Calculated properties

corundum (Al2O3), carbon-for-aluminum substitution, defect charge of -1 by r2SCAN => on-site spring constant k_min of carbon in the most compliant direction 10.3 eV/Å², intermediate principal on-site spring constant k_mid of carbon 13.2 eV/Å², on-site IFC of C (stiffest axis) 44.5 eV/Å²